Simulation summary

PW91 run on zirconium ruthenium vanadium silicide Zr3Ru3VSi2 (P-62m, hexagonal) (remark: doubtful: it includes the strain energy of another functional's geometry) finished: energy of mixing ΔE_mix (reference states: ZrRuSi and ZrRuV, both in space group P-62m) = -35.87 meV/atom